Formula	Space group	Case	Method	Computed band-gap energy [eV]
ordered In₀.₅Ga₀.₅Se	P3m1, no. 156	freestanding sheet, 1 ML	PBE+D3(BJ)	1.60
ordered In₀.₇₅Ga₀.₂₅N	Pm, no. 6	-	HSE06	1.05